SrVFeP2 (I-4m2) / GGA-PBEsol / transverse elastic wave velocity in the polycrystal 2.535 km s⁻¹ / Debye temperature derived from elastic moduli 328.5 K